TASK run on Ga on the As sublattice near the interface of an In0.5Ga0.5As film pseudomorphic to InP(001), 9.6 Å into the In0.5Ga0.5As from interface 2, at a site bonded to 2 Ga + 2 In (remark: one site in one model; shallow levels aren't counted) finished: stable charge with the Fermi level at the VBM of In0.5Ga0.5As = 0.00 e, stable charge with the Fermi level at the CBM of In0.5Ga0.5As = -2 e
HISS run on a Ga vacancy near the interface of Al2O3 on In0.5Ga0.5As(110), 1.0 Å into the In0.5Ga0.5As from interface 1, the upper (110) face of In0.5Ga0.5As against Al2O3, at a site bonded to 3 As + 1 O (remark: one site in one model; shallow levels aren't counted; the defect moves or rebonds away from this site; includes a wider rearrangement of the stack) finished: stable charge with the Fermi level at the VBM of In0.5Ga0.5As = 1 e, stable charge with the Fermi level at the CBM of In0.5Ga0.5As = -1 e